DFT results

With r2SCAN meta-GGA, we obtain for an In atom (bonded to 6 O; 2.81 Å from the defect) at interstitial H (charge +1; as a hydroxyl; nearest metals In at 2.6 Å, Zn at 2.7 Å, In at 2.8 Å, In at 2.8 Å and Ga at 2.9 Å) in a-InGaZnO (In:Ga:Zn = 5:1:6) (remark: not checked against measurements; a learned potential made the glass; without the cell's charged background, about 0.2 eV higher per unit of positive charge; with the core hole its sign may differ) an initial-state In 1s core-level binding energy shift relative to the In average in the defect-free film of -0.16 eV and a ΔEB(In 1s, initial state) with respect to the same site in the defect-free cell of -0.08 eV.

Calculations on an In atom (bonded to 6 O; 2.62 Å from the defect) at interstitial H (charge +1; as a hydroxyl; nearest metals Ga at 2.3 Å, Ga at 2.6 Å, In at 2.6 Å, In at 3.0 Å and Ga at 3.0 Å) in a-InGaZnO (In:Ga:Zn = 2:3:1) with r2SCAN meta-GGA (remark: not checked against measurements; a learned potential made the glass; without the cell's charged background, about 0.2 eV higher per unit of positive charge; with the core hole its sign may differ) yield an initial-state In 1s core-level binding energy shift relative to the In average in the defect-free film of 0.58 eV and a ΔEB(In 1s, initial state) with respect to the same site in the defect-free cell of 0.28 eV.